Simulation summary

Sn2Au2CuAg (space group Cmcm) by DFT-LDA (remark: doubtful: it includes the strain energy of another functional's geometry) → E_form -0.06 eV per atom
ordered ZnSe0.5Te0.5 (space group P3m1) by LAK (remark: doubtful: it includes the strain energy of another functional's geometry) → E_form -0.67 eV per atom
ordered CdSn0.5Si0.5O3 (space group R3) by MACE-MPA-0 (machine-learned potential) → E_form -1.75 eV per atom
W2AlCuO8 (space group C2/c) by GGA-PBEsol → E_form -2.13 eV per atom
ordered InP0.5Sb0.5 (space group R3m) by PW91 → E_form -0.14 eV per atom
orthorhombic SnPd by DFT-LDA (remark: doubtful: it includes the strain energy of another functional's geometry) → E_form -0.50 eV per atom
Hg2Zn2SeSTe2 (space group Pm) by GGA-PBE → E_form -0.32 eV per atom
Mo3ReS5Se3 (space group Pm) by PET-OMat-S (machine-learned potential) (remark: doubtful: it includes the strain energy of another functional's geometry) → E_form -0.65 eV per atom